Computed values

Calculations on Ge3NaSi3 (#36) with DFT-LDA (remark: doubtful: the cell and its end members may not have kept one structure) yield an energy of mixing ΔE_mix (reference states: NaSi6 and NaGe6, both in space group Cmcm) of 25.27 meV per atom.